Computed values

* In₂GaAlS₆ (P6̄m2): PBE hole effective mass (harmonic mean over directions) 0.822 m_0